1. SiH3N(CH3)2 on Si-terminated MnP-type RhSi(011), axes b < a < c: rev-vdW-DF2 (remark: some starts fell apart, so it may be short-lived) zero-point energy change on adsorption 0.04 eV, net Bader charge on the adsorbate -0.03 e, work function change on adsorption (one adsorbate per 1.58 nm²) -0.66 eV, highest harmonic wavenumber of the adsorbate 3023 cm-1
2. CH3Cl adsorbate on PtSi(011) with Si termination, indexed with axes b < a < c: rev-vdW-DF2 zero-point energy change on adsorption 0.02 eV, net Bader charge on the adsorbate 0.06 e, work function change on adsorption (one adsorbate per 1.58 nm²) -0.49 eV, highest harmonic wavenumber of the adsorbate 3094 cm-1